Crystal  Space group  System  Method  Remark  Ionization potential (IP) [eV]
Pt₂SSe₅V  Cm  2D sheet, 1 monolayer  HSE06+D3(BJ)  doubtful: this k-mesh is coarse for a metal  5.85
BiCsMg(100) surface  P4/nmm  7.5 Å thick film  HSE  -  3.52
BrHHfS  -  2D sheet  HSE  doubtful  7.24
CaOBr  -  Cl substituting for Br in a sheet, 1 in 8  SG4  -  7.15
KLi₂LuSb₂(112̄0) surface  P3̄m1  4.6 Å thick film  rMS-RPBEl  -  3.55
AsGa₅P₂Sb₂(100) surface  Imm2  8.1 Å thick film  r²SCAN  -  4.85
Cd2HgS3  Cmc21  (100) surface, 12.4 Å film  N12  -  5.71
ordered ZnS₀.₇₅Te₀.₂₅(112̄0) surface  R3m  3.9 Å thick film  r²SCAN+D3(BJ)-ATM  -  6.11
AuO₆Sc₃(100) surface  P1̄  12.7 Å thick film  MS-B86bl  -  5.47
NaPSe₃(110) surface  C2/m  12.0 Å thick film  HSE  -  6.16
BaNOY(100) surface  Pca2₁  10.7 Å thick film  r²SCAN+rVV10  -  2.73
MgN₂Zn₂(112̄0) surface  P3̄m1  6.6 Å thick film  r²SCAN+D3(BJ)  -  4.59
Cl₃HMn  -  In atom occupying a Mn lattice site (In_Mn) in a sheet, 1 of 6 replaced  GGA-PBEsol  not the ground state  5.27
Na2AgCl3  I4/mmm  (100) surface, 7.8 Å film  TASK  -  5.32
F₈SiZn₂(100) surface  C2/m  8.7 Å thick film  mBEEF  -  8.94
InS₃Si  -  2D sheet  PBEsol+D3(BJ)  -  6.33
MgO₃Zr(0001) surface  R3̄  9.4 Å thick film  HSE  -  6.66
AlCsSe₂(100) surface  C2/c  10.6 Å thick film  r²SCAN  -  4.86
Cd₂Mg₂S₃Se(010) surface  Cm  6.2 Å thick film  sX-LDA  -  6.64
Al₂AsIn₂Sb₃(112̄0) surface  P3m1  6.6 Å thick film  LDA  -  5.11
Al₂As₃B(100) surface  Imm2  11.2 Å thick film  PBEsol+D3(BJ)  -  5.17
CdS₃Zn₂(112̄0) surface  R3m  7.8 Å thick film  vdW-DF2  -  6.44
Sn3Ge2Se10  C2/m  sheet, 2 layers  PBEsol+D3(BJ)  -  5.68
As₂GaIn₂Sb(100) surface  I4̄m2  10.7 Å thick film  HSEsol  -  4.93